- ordered MoReS1.5Te2.5 [P3m1]: r2SCAN+rVV10 volume 22.6 Å³/atom
- ordered BeHg0.5Zn0.5Se0.5Te1.5 [Pmm2]: PBEsol volume 25.0 Å³/atom
- CaIrInSn [Cmc2_1], at 2 GPa: HSE06 volume 21.7 Å³/atom
- RbTlF2 [Amm2]: PET-MAD-S 1.6 (machine-learned potential) volume 22.8 Å³/atom
- ZrWGe [P4/nmm]: mBEEF volume 17.3 Å³/atom
- ordered Mg0.125Cd0.75Zn0.125S [P-42m], at 4 GPa: HSE06 volume 23.0 Å³/atom
- Lu3ZnN [P4/mmm]: r2SCAN volume 19.1 Å³/atom
- Na2BeSnP2 [P3m1]: N12 volume 20.6 Å³/atom
- Zr3Se4Te2 [C2/m]: rev-vdW-DF2 volume 27.0 Å³/atom
- Be3Zn3SeTe5 [P3m1]: r2SCAN volume 24.7 Å³/atom
- HfZr2CoNi2Al3 [Amm2], -1% (001) biaxial strain: HSE06 volume 15.4 Å³/atom
- Sn3GeSi8 [Cm], ε_[001] = -2.25%, uniaxial: r2SCAN volume 24.9 Å³/atom